r2SCAN meta-GGA predicts that a Ga atom (bonded to 6 O; 3.79 Å from the defect) at interstitial H (charge +1; as a hydroxyl; nearest metals Ga at 2.4 Å, Zn at 2.4 Å, Zn at 2.5 Å, Zn at 2.8 Å and Ga at 2.9 Å) in amorphous InGaZnO₄ (a-InGaZnO₄) (remark: such values missed their lab check; a learned potential made the glass) has a quadrupole coupling C_Q of ⁷¹Ga of 11.9 MHz and a field-gradient asymmetry η of 0.16.